Computed values

* CdKSbBrCl5 (P1): SCAN+rVV10 (remark: doubtful: it includes the strain energy of another functional's geometry) energy of mixing from KCdSbCl6 and KCdSbBr6 in the P312 structure -0.267 meV/atom